Task: estimate the DFT-HSE06 result for the (10-10) surface of V3Cr3Ge2 [R32] (9.4 Å film) (remark: doubtful: it includes the strain energy of another functional's geometry).
Answer: surface energy 2.9 J/m2